Mg$_{3}$Cd$_{2}$ZnTe$_{6}$ (P$\bar{4}$m2) by PET-OMat-S (machine-learned potential) -> E$_{f}$ -0.7 eV/atom
Ta2ZnAl (Amm2), +3% biaxial strain in the (001) plane, other dimensions held by PET-MAD-S 1.6 (machine-learned potential) -> energy relative to the unstrained structure 32.97 meV atom⁻¹, average in-plane stress (tensile positive) 10.26 GPa
LiHfPtTl (F$\bar{4}$3m) by DD-RSH-CAM -> calculated E$_{g}$ 1.0 eV
Zr5MoSi4 (P4/m) by PET-OMAD-S (machine-learned potential) -> c$_{44}$ 101.1 GPa, ν$_{H}$ 0.245, longitudinal wave speed c$_{L}$ in a polycrystal 6.316 km/s, aggregate shear-wave velocity V$_{S}$ 3.671 km/s, θ$_{D}$ from elastic constants 467.4 K
TaPt$_{4}$ (I4/m) by r2SCAN -> cell length a 6.301 angstrom, cell parameter along the c axis 3.924 angstrom, theoretical density 20.49 g cm⁻³, mean nearest-neighbour (NN) spacing 2.771 angstrom, mean nearest-neighbour (NN) distance of tantalum for a coordination number of 12 2.795 angstrom
AlIn$_{3}$P$_{4}$ (P$\bar{4}$3m), -1% uniaxial strain along [111] by PET-MAD-S 1.6 (machine-learned potential) -> average volume per atom 24 Å^3/atom
SrScIn (P4/nmm) by PET-MAD-S 1.6 (machine-learned potential) -> average volume per atom 32 Å^3/atom
Ga3BP4 (R3m), +2% uniaxial strain along [0001], other dimensions held by rVV10 -> energy relative to the unstrained structure 4.499 meV atom⁻¹, stress along the uniaxial loading direction (positive for tension) 3.859 GPa
GaAl$_{6}$P$_{4}$As$_{3}$ (R3m), +1% biaxial strain in the (11-20) plane by HSE06 -> calculated E$_{g}$ 1.9 eV
PbBiO$_{2}$F (P2$_{1}$/m) by r2SCAN (remark: without LO-TO splitting) -> highest Γ-point phonon frequency 484 cm-1
SrAgCuGe2 (I-4m2) by PBEsol -> c$_{33}$ 134.2 GPa, c$_{44}$ 42.86 GPa, ν$_{H}$ 0.284, longitudinal wave speed c$_{L}$ in a polycrystal 4.331 km/s, aggregate shear-wave velocity V$_{S}$ 2.381 km/s, θ$_{D}$ from elastic constants 293.6 K
Li3Ta2BiO9 (P-3m1) by SCAN+rVV10 -> calculated E$_{g}$ 2.2 eV